Computed values

BaMgSe2 (space group R-3m)
functional: r2SCAN with spin-orbit coupling
r²SCAN spin-splitting energy ΔE at the VBM: 0.000 meV
valence-band-edge Rashba constant calculated with r²SCAN: 0.00 eV Å
r2SCAN spin splitting at the conduction band minimum: 0.000 meV
Rashba coupling strength α<sub>R</sub> at the bottom of the conduction band in r2SCAN: 0.00 eV Å
valley splitting Δ<sub>v</sub> of the valence band edge at the r²SCAN level: 0.000 meV

tetragonal Co<sub>5</sub>Ta<sub>4</sub>As<sub>5</sub> (space group I-4, #82)
functional: r2SCAN with spin-orbit coupling
r²SCAN spin-splitting energy ΔE at the VBM: 1 meV
r2SCAN spin splitting at the conduction band minimum: 27 meV
Rashba coupling strength α<sub>R</sub> at the bottom of the conduction band in r2SCAN: 0.19 eV Å
fraction of the CBM spin texture along a single axis (r2SCAN): 93 %
overall weight of one spin axis in the CB-edge spin texture with the r2SCAN meta-GGA: 46 %